At the r2SCAN on HSE06 geometries level, Zr_i in monoclinic O2Zr (charge -1, spin 1/2, about C1 symmetry, nucleus: Zr with 6 O at 2.13 to 2.48 Å and 2 Zr at 2.63 to 2.67 Å, part of the defect, 2.67 Å from the atom with the most spin) (remark: hardly checked against measurements for such a metal; the orbital term is left out, and may be large; the isotropic part lacks core polarization; in a test radical the isotropic part was over 25% off the all-electron value) shows a ⁹¹Zr anisotropic hyperfine coupling constant b (A∥ = a + 2b) of -25.6 MHz.